1. Ta<sub>7</sub>W (Cmmm, no. 65), +1% uniaxial strain along [100]: OFR2 computed band gap 0.00 eV